DFT results

copper chromium oxide Cu3Cr4O12 [Im-3]; r²SCAN+U; plasma frequency ω_p 1.48 eV; root-mean-square Fermi velocity 1.93 ×10⁵ m/s; λ × ρ_0 47.5 ×10⁻¹⁶ Ω m²
calcium aluminum germanide CaAl2Ge2 [P-3m1]; r2SCAN meta-GGA; plasma frequency ω_p 0.90 eV; root-mean-square Fermi velocity 3.48 ×10⁵ m/s; λ × ρ_0 226 ×10⁻¹⁶ Ω m²; ħω_p,min 0.56 eV; largest principal plasma frequency 1.03 eV; product of bulk resistivity and mean free path (ρ_0λ) along the optimal axis 179 ×10⁻¹⁶ Ω m²
La-Rh-Sn compound LaRh4Sn6 [I-42m]; r2SCAN meta-GGA; plasma frequency ω_p 2.82 eV; root-mean-square Fermi velocity 4.45 ×10⁵ m/s; λ × ρ_0 28.5 ×10⁻¹⁶ Ω m²; ħω_p,min 1.88 eV; largest principal plasma frequency 3.19 eV; product of bulk resistivity and mean free path (ρ_0λ) along the optimal axis 23.0 ×10⁻¹⁶ Ω m²
Ca-La-Sn compound CaLa2Sn5 [Cmcm]; r2SCAN meta-GGA; plasma frequency ω_p 2.21 eV; root-mean-square Fermi velocity 3.40 ×10⁵ m/s; λ × ρ_0 37.5 ×10⁻¹⁶ Ω m²; ħω_p,min 2.18 eV; largest principal plasma frequency 2.23 eV; product of bulk resistivity and mean free path (ρ_0λ) along the optimal axis 37.0 ×10⁻¹⁶ Ω m²
calcium lanthanum nitride CaLa4N4 [I4/m]; r2SCAN meta-GGA; plasma frequency ω_p 2.53 eV; root-mean-square Fermi velocity 4.35 ×10⁵ m/s; λ × ρ_0 34.5 ×10⁻¹⁶ Ω m²; ħω_p,min 2.25 eV; largest principal plasma frequency 3.01 eV; product of bulk resistivity and mean free path (ρ_0λ) along the optimal axis 25.5 ×10⁻¹⁶ Ω m²
ordered Ta0.5Nb0.5Mo [P4/mmm]; r2SCAN meta-GGA; plasma frequency ω_p 8.18 eV; root-mean-square Fermi velocity 8.91 ×10⁵ m/s; λ × ρ_0 6.79 ×10⁻¹⁶ Ω m²; ħω_p,min 8.12 eV; largest principal plasma frequency 8.29 eV; product of bulk resistivity and mean free path (ρ_0λ) along the optimal axis 6.64 ×10⁻¹⁶ Ω m²
Mg2PtSi [P63/mmc]; r2SCAN meta-GGA; plasma frequency ω_p 4.66 eV; root-mean-square Fermi velocity 8.36 ×10⁵ m/s; λ × ρ_0 20.2 ×10⁻¹⁶ Ω m²; ħω_p,min 2.53 eV; largest principal plasma frequency 5.42 eV; product of bulk resistivity and mean free path (ρ_0λ) along the optimal axis 15.3 ×10⁻¹⁶ Ω m²
scandium hafnium rhodium silicide Sc2HfRh3Si3 [Amm2]; r2SCAN meta-GGA; plasma frequency ω_p 3.93 eV; root-mean-square Fermi velocity 4.38 ×10⁵ m/s; λ × ρ_0 15.3 ×10⁻¹⁶ Ω m²; ħω_p,min 1.78 eV; largest principal plasma frequency 6.24 eV; product of bulk resistivity and mean free path (ρ_0λ) along the optimal axis 6.61 ×10⁻¹⁶ Ω m²
Ba-Rh-Cu compound Ba2RhCu [P6_3/mmc]; r²SCAN+rVV10; plasma frequency ω_p 2.05 eV; root-mean-square Fermi velocity 4.24 ×10⁵ m/s; λ × ρ_0 52.3 ×10⁻¹⁶ Ω m²; ħω_p,min 1.76 eV; largest principal plasma frequency 2.51 eV; product of bulk resistivity and mean free path (ρ_0λ) along the optimal axis 35.9 ×10⁻¹⁶ Ω m²
Sc2GaAl [Pmma]; r2SCAN meta-GGA; plasma frequency ω_p 3.48 eV; root-mean-square Fermi velocity 4.65 ×10⁵ m/s; λ × ρ_0 20.2 ×10⁻¹⁶ Ω m²; ħω_p,min 3.38 eV; largest principal plasma frequency 3.62 eV; product of bulk resistivity and mean free path (ρ_0λ) along the optimal axis 19.2 ×10⁻¹⁶ Ω m²
La2Ta3Si4 [P21/c]; r2SCAN meta-GGA; plasma frequency ω_p 2.25 eV; root-mean-square Fermi velocity 2.68 ×10⁵ m/s; λ × ρ_0 28.3 ×10⁻¹⁶ Ω m²; ħω_p,min 1.87 eV; largest principal plasma frequency 2.46 eV; product of bulk resistivity and mean free path (ρ_0λ) along the optimal axis 23.9 ×10⁻¹⁶ Ω m²
yttrium palladium phosphide YPd3P2 [C2/m]; r2SCAN meta-GGA; plasma frequency ω_p 2.22 eV; root-mean-square Fermi velocity 3.03 ×10⁵ m/s; λ × ρ_0 33.5 ×10⁻¹⁶ Ω m²; ħω_p,min 1.79 eV; largest principal plasma frequency 2.55 eV; product of bulk resistivity and mean free path (ρ_0λ) along the optimal axis 28.0 ×10⁻¹⁶ Ω m²